Computed values

According to DD-PBE0 on HSE06 geometries, interstitial W in wurtzite GaN (P63mc) (charge +1, spin 1/2, about Cs symmetry, nucleus: Ga with 4 N at 1.93 to 1.95 Å, 4.96 Å from the atom with the most spin, mean of 2 alike) has a ⁶⁹Ga nuclear quadrupole coupling eQV_zz/h of -6.72 MHz and a N↑ − N↓ in the atom's Voronoi cell of 0.002 electrons.